DFT results

cubic Ti-Hf-V compound TiHf2V in F-43m by PBEsol (remark: without LO-TO splitting) -> highest Γ-point phonon frequency 184 cm-1
gamma-Mg2GeO4 by PBEsol -> lowest optical phonon frequency at Γ (imaginary shown as negative) 204.2 cm-1, isotropic average of the lattice thermal conductivity tensor at 300 K 31.39 W/m·K, directionally averaged lattice thermal conductivity at 300 K without isotope scattering 32.70 W/m·K
triclinic rubidium aluminum chloride RbAlCl6 in P1 by r2SCAN -> cell volume per atom 33 Å³/atom
rhombohedral gallium aluminum antimonide GaAlSb2 in R3m by PET-OMAD-S (machine-learned potential) -> transverse sound velocity vt of the polycrystalline aggregate 2.379 km s⁻¹, elastic Debye temperature θD 256.7 K